DFT results

According to SevenNet-0 (machine-learned potential), Ba3Sr3Pb2SO (I-42m) has a highest zone-centre vibration of the computed cell of 263.6 cm⁻¹.
At the r²SCAN+rVV10 level, tetragonal Ba-122(101) (#139) (11.4 Å slab) (remark: doubtful) shows a density of states within about 0.2 eV of the Fermi level of 1.007 states/eV per atom.
According to PBE, Pb2Si2GeC3 (#42) (remark: doubtful: it includes the strain energy of another functional's geometry) has an energy of mixing from PbSiGe2 and PbSiC2 in the P-4m2 structure of 148.3 meV/atom.
According to mBJ, a neutral interstitial F atom in MgCdZn4O6 (#1) (24 atoms/cell) has a net spin moment of the cell of 1 μB and a largest spin moment on one atom of 0.161 μB.